Computed values

| Compound | Symmetry | Method | Result |
|---|---|---|---|
| Ca-Pt-In-Ga compound CaPtInGa | C2/m | DFT (r2SCAN) | resistivity–mean free path product along the worst axis 20.7 ×10⁻¹⁶ Ω m² |
| La$_3$NRhTe | P2$_1$/m | r2SCAN+rVV10 | resistivity–mean free path product along the worst axis 75.8 ×10⁻¹⁶ Ω m² |
| Hf-Zn-Sn compound Hf$_6$ZnSn$_2$ | P-62m | DFT (r2SCAN) | resistivity–mean free path product along the worst axis 46.7 ×10⁻¹⁶ Ω m² |
| BaY2Rh9 | R-3m | DFT (r2SCAN) | resistivity–mean free path product along the worst axis 13.9 ×10⁻¹⁶ Ω m² |
| CTe$_2$Y$_6$ | P2$_1$/c | r2SCAN+rVV10 | resistivity–mean free path product along the worst axis 51.0 ×10⁻¹⁶ Ω m²; degree of spin polarization of the current 12 % |
| SrMg2Au | Cmcm | DFT (r2SCAN) | resistivity–mean free path product along the worst axis 23.8 ×10⁻¹⁶ Ω m² |
| scandium indium tin nitride (Sc$_4$InSnN$_2$) | P-6m2 | DFT (r2SCAN) | resistivity–mean free path product along the worst axis 75.9 ×10⁻¹⁶ Ω m² |
| Au$_{14}$GeSb | Amm2 | DFT (r2SCAN) | resistivity–mean free path product along the worst axis 16.1 ×10⁻¹⁶ Ω m² |
| strontium rhodium antimonide (SrRhSb$_2$) | Cmcm | r2SCAN+rVV10 | resistivity–mean free path product along the worst axis 43.0 ×10⁻¹⁶ Ω m² |
| Sc3IrGa2 | P4/mmm | DFT (r2SCAN) | resistivity–mean free path product along the worst axis 21.1 ×10⁻¹⁶ Ω m² |
| Ni-Ir compound NiIr$_3$ | I4/mmm | DFT (r2SCAN) | resistivity–mean free path product along the worst axis 10.4 ×10⁻¹⁶ Ω m²; degree of spin polarization of the current -6 % |
| Rh3GaB | P63/mmc | DFT (r2SCAN) | resistivity–mean free path product along the worst axis 11.8 ×10⁻¹⁶ Ω m² |
| Pt-Zn-Sn compound Pt$_9$Zn$_2$Sn | P4/mmm | DFT (r2SCAN) | resistivity–mean free path product along the worst axis 16.8 ×10⁻¹⁶ Ω m² |
| ThP2 | Pnma | DFT (r2SCAN) | resistivity–mean free path product along the worst axis 278 ×10⁻¹⁶ Ω m² |
| Cu-Au-Zn compound Cu$_3$Au$_6$Zn$_2$ | P-1 | DFT (r2SCAN) | resistivity–mean free path product along the worst axis 10.6 ×10⁻¹⁶ Ω m² |
| calcium lanthanum antimonide (CaLaSb) | I4/mmm | r2SCAN+rVV10 | resistivity–mean free path product along the worst axis 217 ×10⁻¹⁶ Ω m² |
| Y-Cu compound YCu$_{12}$ | I4/mmm | DFT (r2SCAN) | resistivity–mean free path product along the worst axis 16.3 ×10⁻¹⁶ Ω m² |
| La-Pd-Zn-Ga compound LaPd$_2$ZnGa | I-4m2 | DFT (r2SCAN) | resistivity–mean free path product along the worst axis 21.8 ×10⁻¹⁶ Ω m² |
| iron palladium arsenide (FePdAs) | P2$_1$/m | DFT (r2SCAN) | resistivity–mean free path product along the worst axis 38.6 ×10⁻¹⁶ Ω m² |
| nickel iron selenide (NiFeSe$_2$) | P-4m2 | r2SCAN+rVV10 | resistivity–mean free path product along the worst axis 188 ×10⁻¹⁶ Ω m² |
| manganese iron phosphide (MnFe$_3$P$_2$) | Pmc2$_1$ | DFT (r2SCAN) | resistivity–mean free path product along the worst axis 26.9 ×10⁻¹⁶ Ω m²; degree of spin polarization of the current -25 % |
| barium nickel germanide (BaNi$_2$Ge$_2$) | Cmcm | DFT (r2SCAN) | resistivity–mean free path product along the worst axis 29.8 ×10⁻¹⁶ Ω m² |
| Zr-Au-Al compound ZrAuAl | P6$_3$mc | DFT (r2SCAN) | resistivity–mean free path product along the worst axis 53.1 ×10⁻¹⁶ Ω m² |
| Mg-Rh-Ir compound Mg$_8$RhIr$_2$ | Immm | DFT (r2SCAN) | resistivity–mean free path product along the worst axis 25.3 ×10⁻¹⁶ Ω m² |